Computed values

r2SCAN+rVV10 predicts that Ba4LaB3O9Te [#20] has a formation energy from the elements of -2.98 eV/atom.
r2SCAN+rVV10 predicts that Mo2In2N3 [#187] has a formation energy from the elements of -0.45 eV/atom.